First-principles data

| Compound | Symmetry | System | Theory | Average nearest-neighbor distance [Å] | Film thickness (nucleus to nucleus) [Å] | Shortest interatomic contact [Å] |
|---|---|---|---|---|---|---|
| Ni5 Pd1 | C2/m | (100) slab, film 6.2 angstroms in thickness | PBE | 2.504 | 4.216 | 2.492 |
| ordered GaAs0.75Sb0.25 | Cm | (010) slab, film 8.2 angstroms in thickness | PBEsol | 2.464 | 7.125 | 2.416 |
| BaAl4 | I4/mmm | (100) surface, 9.1 Å film | PBEsol | 2.835 | 7.016 | 2.647 |
| rock-salt HfN | - | (110) slab, film 12.8 angstroms in thickness | PBE | 2.213 | 11.08 | 2.142 |
| O3 Sb2 | Pccn | (001) slab, film 10.8 angstroms in thickness | PBEsol | 2.015 | 10.29 | 1.963 |
| Au1 Ni1 | R-3m | (10-10) slab, film 5.7 angstroms in thickness | PBE | 2.537 | 5.007 | 2.419 |
| B20 RhGe | P213 | (001) slab, film 4.8 angstroms in thickness | PBEsol | 2.466 | 3.019 | 2.465 |
| Nb1 O4 Y1 | P2/c | (001) slab, film 10.5 angstroms in thickness | r²SCAN | 1.944 | 9.945 | 1.831 |
| Bi1 Na1 S2 | Fdd2 | (010) slab, film 8.8 angstroms in thickness | PBE | 2.675 | 5.959 | 2.514 |
| Al6 Cu1 Pt2 | P-3m1 | (10-10) slab, film 10.8 angstroms in thickness | PBE | 2.498 | 9.472 | 2.430 |
| vacancy-ordered double perovskite Rb2WCl6 | - | (111) slab, film 11.4 angstroms in thickness | PBEsol | 2.596 | 8.434 | 2.360 |
| eta-AuSn4 | Ccce | (001) slab, film 6.6 angstroms in thickness | PBE | 2.741 | 4.790 | 2.725 |